Calculated properties

## As$_2$Pd$_8$Pt (C2/m)
DFT (r2SCAN) results
mean interband ε″ (800–2500 nm): 47

## IrCu8 (I4/mmm)
DFT (r2SCAN) results
mean interband ε″ (800–2500 nm): 39

## Co$_6$Sn$_6$Y (P6/mmm)
DFT (r2SCAN) results
mean interband ε″ (800–2500 nm): 29

## Ca$_4$InP$_2$Sn (Amm2)
r2SCAN+rVV10 results
mean interband ε″ (800–2500 nm): 14